With r2SCAN+rVV10, we obtain for C15H19ClN2OS (space group P-1) an electron effective mass along a of 2.1 m_e, an electron effective mass at 10° from the b axis of 7.7 m_e and an electron effective mass at 5° from the normal to the ab plane of 35 m_e.